Computed values

## triclinic CuCo$_2$As$_2$O$_8$ (P$\bar{1}$, no. 2)
HSE06 hybrid DFT results
volume: 12.2 Å³/atom

## orthorhombic Ti$_2$PtSiGe (Pmc2$_1$, no. 26)
HSE06 hybrid DFT results
volume: 15.0 Å³/atom

## monoclinic NaSbSeS (P2/m, no. 10)
r2SCAN meta-GGA results
volume: 24.3 Å³/atom

## orthorhombic Sc$_4$SbTe$_3$ (Pmm2, no. 25)
r2SCAN meta-GGA results
volume: 25.9 Å³/atom

## monoclinic Nb$_4$Pd$_9$Pt$_3$ (Cm, no. 8)
PET-OMat-S (machine-learned potential) results
volume: 15.7 Å³/atom

## orthorhombic TiPtGe$_2$ (Pmc2$_1$, no. 26)
DFT (PBEsol) results
volume: 16.3 Å³/atom

## tetragonal YMn2Si2 (I4/mmm, #139)
PET-OMat-S (machine-learned potential) results
volume: 15.6 Å³/atom

## tetragonal Ta$_5$TiFe$_2$ (P$\bar{4}$m2, no. 115)
HSE06 hybrid DFT results
volume: 15.7 Å³/atom